Simulation summary

BaTaNbO6 (space group Cm), +0.75% uniaxial strain along [001]
functional: HSE06
calculated band gap: 5.18 eV

Na2CaCd2Te4 (space group No. 12)
functional: HSE06
calculated band gap: 1.93 eV